{"formula": "NaInSi2O6 clinopyroxene", "xc": "r2SCAN", "shear modulus [GPa]": 57, "E-modulus [GPa]": 145}
{"formula": "Pd5PbSi", "sg": "P4/mmm", "xc": "r2SCAN", "K_0 [GPa]": 157}